Computed values

r²SCAN+rVV10 run on CsCl-type RbI [Pm-3m, cubic] finished: density ρ = 4.23 g/cc, E_compound − E_competing phases = -281 meV atom⁻¹, atomization energy per atom = 2.85 eV per atom [measured: RbI (Fm-3m): cohesive energy = 125 kcal/mol (six-coordinate structure); RbI (cubic, Fm-3m): density = 3.55 g/cm³ (298 K)]
DFT-r2SCAN run on Ta2SbO6F3 [P-3c1] finished: magnetic moment = 0.00 μ_B/atom
DFT-r2SCAN run on CrRe2N2 [Pbcm, orthorhombic] finished: atomic volume = 10.5 Å³ per atom
DFT-r2SCAN run on BaPdSe [Cmcm, orthorhombic] finished: shear modulus = 13 GPa, tensile modulus = 36 GPa